La2InGa in P4/mmm, (110) surface, 10.7 Å film by PBEsol => density of states within about 0.2 eV of the Fermi energy 0.883 states/eV per atom
TiPd, (010) film, about 11 Å thick (on the ordered crystal's own axes), with Pt for the outermost Pd by HISS => E<sub>vac</sub> − E<sub>F</sub> 4.17 eV
KNaTl<sub>2</sub>Br<sub>4</sub> in No. 10, cadmium on the thallium site (Cd<sub>Tl</sub>) (site 1 of 2), site fraction 1/8 by PBEsol => energy of substitution 1.53 eV
NbMoO<sub>5</sub> in No. 129 by WC => density of states within about 0.4 eV of the Fermi energy 0.300 states/eV per atom
PdNi<sub>4</sub>S<sub>8</sub>(001) slab in No. 216, film 14.2 angstroms in thickness by r2SCAN => average nearest-neighbour interatomic distance 2.238 angstrom, extent of the slab's atomic coordinates along the surface normal 12.00 angstrom, minimum distance between any two atoms 2.195 angstrom
NiAl2 in Immm, (100) surface, 6.2 Å film by PBEsol => E<sub>vac</sub> − E<sub>F</sub> 4.59 eV
Rh6Zn5B in Immm, (001) surface, 18.4 Å film by HSE06 => density of states within about 0.2 eV of the Fermi energy 0.337 states/eV per atom
ordered Ga<sub>0.2</sub>Al<sub>0.8</sub>N(100) slab in No. 82, film 7.0 angstroms in thickness by rSCAN (remark: doubtful: it includes the strain energy of another functional's geometry) => γ<sub>surf</sub> 4.37 J m-2